[r²SCAN] hexagonal lithium bromide (LiBr) (P6_3/mmc, no. 194): Voigt–Reuss–Hill shear modulus = 16.87 GPa, VRH Young's modulus = 42.25 GPa, total energy with respect to the NaCl-type structure = 10.92 meV atom⁻¹, ν (Hill average) = 0.252, longitudinal acoustic velocity (polycrystalline average) = 3.822 km/s [experiment: LiBr (NaCl structure, Fm-3m): Young's modulus = 37.67 GPa (polycrystal, 298 K, Voigt-Reuss-Hill average of single-crystal constants, from single-crystal elastic constants), longitudinal speed of sound = 3.622 km/s (polycrystal, derived from elastic constants and density, VRH average); LiBr (rock salt, Fm-3m): shear modulus = 15.06 GPa (295 K, Hill average of single-crystal elastic constants, ultrasonic pulse), Poisson's ratio = 0.253 (295 K, Hill average of single-crystal elastic constants, ultrasonic pulse)]
[PET-OMat-S (machine-learned potential)] tetragonal Mn2CoNi (P4/mmm, no. 123): Voigt–Reuss–Hill shear modulus = 73.67 GPa, VRH Young's modulus = 192.8 GPa, c11 = 225.9 GPa, c12 = 147.6 GPa, c13 = 132.6 GPa, c33 = 235.3 GPa
[PET-MAD-S 1.6 (machine-learned potential)] monoclinic ordered Ga0.5In0.5Sb (Cm, no. 8): Voigt–Reuss–Hill shear modulus = 23.49 GPa, VRH Young's modulus = 60.45 GPa
[MACE-MPA-0 (machine-learned potential)] tetragonal Sr2HfSnO6 (P4/m, no. 83): Voigt–Reuss–Hill shear modulus = 89.64 GPa, VRH Young's modulus = 222.9 GPa, c11 = 240.3 GPa, c12 = 87.20 GPa, c13 = 87.72 GPa, c33 = 304.5 GPa
[MACE-MPA-0 (machine-learned potential)] HgZnS2 (P-6m2): Voigt–Reuss–Hill shear modulus = 15.31 GPa, VRH Young's modulus = 41.92 GPa, c11 = 93.37 GPa, c12 = 68.83 GPa, c13 = 36.04 GPa, c33 = 53.67 GPa
[PET-MAD-S 1.6 (machine-learned potential)] trigonal Al3Sb2As (P3m1, no. 156): Voigt–Reuss–Hill shear modulus = 30.90 GPa, VRH Young's modulus = 78.15 GPa, c11 = 99.35 GPa, c12 = 35.09 GPa, c13 = 28.83 GPa, c33 = 113.8 GPa
[GGA-PBEsol] trigonal ordered In0.5Ga0.5N (P3m1, no. 156): Voigt–Reuss–Hill shear modulus = 71.28 GPa, VRH Young's modulus = 185.2 GPa, c11 = 248.2 GPa, c12 = 105.7 GPa, c13 = 91.82 GPa
[GGA-PBEsol] cubic perovskite GeTiO3: Voigt–Reuss–Hill shear modulus = 88.73 GPa, VRH Young's modulus = 231.4 GPa, c11 = 344.1 GPa, c12 = 123.2 GPa, c44 = 76.59 GPa